{"formula": "PrPdSb", "sg": "P63/mmc", "case": "(10-12) surface", "xc": "r2SCAN", "E_surf [J/m²]": 0.9}
{"formula": "CaAl2O4", "sg": "Pmmn", "case": "(100) surface", "xc": "r2SCAN", "remark": "may be polar", "E_surf [J/m²]": 1.7}
{"formula": "Ba2MgCl6", "sg": "P-3", "case": "(0001) surface", "xc": "r²SCAN+rVV10", "E_surf [J/m²]": 0.3}
{"formula": "Ba3SbBO3", "sg": "P6_3/mmc, No. 194", "case": "(0001) facet", "xc": "r2SCAN", "remark": "may be polar", "E_surf [J/m²]": 0.7}
{"formula": "Cs4PdTe2Cl2", "sg": "Cmmm", "case": "(010) surface", "xc": "r²SCAN+rVV10", "E_surf [J/m²]": 0.4}
{"formula": "Cd13TeS12", "sg": "R-3, No. 148", "case": "(3-1-21) facet", "xc": "r²SCAN+rVV10", "E_surf [J/m²]": 0.6}
{"formula": "Na4IrPt6Ga6", "sg": "Im-3m, No. 229", "case": "(2 1 1) facet, another cut", "xc": "r2SCAN", "E_surf [J/m²]": 0.9}
{"formula": "Pt4Cu2ZnAl", "sg": "P4/mmm, No. 123", "case": "(1 1 3) facet", "xc": "r2SCAN", "E_surf [J/m²]": 1.8}
{"formula": "LiInI2", "sg": "I-42d, No. 122", "case": "(1 0 3) facet", "xc": "r²SCAN+rVV10", "remark": "perhaps lowered by a distortion", "E_surf [J/m²]": 0.2}
{"formula": "Li2MgO2", "sg": "Ibca, No. 73", "case": "(1 1 2) facet", "xc": "r2SCAN", "E_surf [J/m²]": 1.3}
{"formula": "LaPr2AlN4", "sg": "Ima2", "case": "(310) surface", "xc": "r²SCAN+rVV10", "E_surf [J/m²]": 1.4}
{"formula": "NiRhBi4", "sg": "P2_1/c, No. 14", "case": "(0 1 0) facet, no spin", "xc": "r²SCAN+rVV10", "E_surf [J/m²]": 0.6}
{"formula": "Ta7WSi16", "sg": "F222, No. 22", "case": "(1 1 3) facet", "xc": "r2SCAN", "E_surf [J/m²]": 2.2}
{"formula": "Cu3Sn", "sg": "P6_3/mmc, No. 194", "case": "(10-10) facet", "xc": "r²SCAN+rVV10", "E_surf [J/m²]": 1.2}
{"formula": "Ag2Cd2InV3O12", "sg": "Cc", "case": "(100) surface", "xc": "r2SCAN", "remark": "may be polar", "E_surf [J/m²]": 0.7}
{"formula": "PdGa2S4", "sg": "P2/c, No. 13", "case": "(2 0 -1) facet", "xc": "r2SCAN", "remark": "perhaps lowered by a distortion", "E_surf [J/m²]": 0.0}
{"formula": "Ge3Si", "sg": "P3m1, No. 156", "case": "(20-21) facet", "xc": "r2SCAN", "remark": "may be polar", "E_surf [J/m²]": 1.1}
{"formula": "La3Th2Si3C", "sg": "P6_3/mcm, No. 193", "case": "(20-21) facet", "xc": "r2SCAN", "E_surf [J/m²]": 1.0}
{"formula": "B2AsP", "sg": "Pna21", "case": "(210) surface", "xc": "r2SCAN", "E_surf [J/m²]": 1.5}
{"formula": "Cs2TeO4", "sg": "Pnma, No. 62", "case": "(0 0 1) facet", "xc": "r2SCAN", "E_surf [J/m²]": 0.2}
{"formula": "NbFeSi2", "sg": "Pbam, No. 55", "case": "(0 0 1) facet", "xc": "r2SCAN", "E_surf [J/m²]": 2.0}
{"formula": "TiNb3Re2B4", "sg": "Amm2, No. 38", "case": "(1 1 3) facet", "xc": "r2SCAN", "E_surf [J/m²]": 3.4}
{"formula": "LiAl5Sb4Te2", "sg": "C2, No. 5", "case": "(3 0 2) facet", "xc": "r²SCAN+rVV10", "E_surf [J/m²]": 0.6}
{"formula": "Hg4Ti6Ta4O25", "sg": "C2", "case": "(110) surface", "xc": "r²SCAN+U", "E_surf [J/m²]": 0.8}
{"formula": "Ba2IrTaO6", "sg": "Fm-3m, No. 225", "case": "(2 1 0) facet", "xc": "r2SCAN", "E_surf [J/m²]": 1.5}
{"formula": "Be2BPN4", "sg": "I-42m, No. 121", "case": "(1 1 1) facet", "xc": "r2SCAN", "remark": "may be polar", "E_surf [J/m²]": 3.0}
{"formula": "Ca3Ag8PtV16O48", "sg": "P4, No. 75", "case": "(0 0 1) facet", "xc": "r2SCAN", "remark": "may be polar", "E_surf [J/m²]": 0.6}
{"formula": "Mg15ZnO16", "sg": "Im-3m, No. 229", "case": "(2 1 1) facet", "xc": "r²SCAN+rVV10", "E_surf [J/m²]": 3.1}
{"formula": "Rh5Si4", "sg": "P2_1/m, No. 11", "case": "(1 1 0) facet", "xc": "r2SCAN", "E_surf [J/m²]": 1.8}
{"formula": "Li4BaAs2", "sg": "R-3m, No. 166", "case": "(10-14) facet", "xc": "r²SCAN+rVV10", "E_surf [J/m²]": 0.7}
{"formula": "Fe3AlSi5", "sg": "Cmm2, No. 35", "case": "(1 3 1) facet, no spin", "xc": "r2SCAN", "E_surf [J/m²]": 1.9}
{"formula": "Os2AsP3", "sg": "Pm, No. 6", "case": "(0 1 0) facet", "xc": "r²SCAN+rVV10", "E_surf [J/m²]": 2.2}